Calculated properties

a-SiO₂ terminated by OH at an areal density of 4.1 nm⁻², band of the bend of OH bonded to Si (mixed with the Si-O stretch of OH bonded to Si; the 2nd highest in wavenumber of 3 such; one mode per cell) at the reacting site after the step O-H* + SiMe2(NMe2)2 → O-SiMe(NMe2)2* + CH4, cell covering 1.5 square nanometres | rev-vdW-DF2 (remark: such values missed their lab check in r2SCAN+rVV10; one small patch, and a learned potential made the glass; the product may have lower forms) | harmonic wavenumber 1056 cm^-1